{"formula": "AcAg2BSe2S2", "sg": "C2, #5", "xc": "rSCAN", "remark": "doubtful: it includes the strain energy of another functional's geometry", "E_mix (ref. AcAg2BS4 and AcAg2BSe4, both I222) [meV per atom]": 4.131}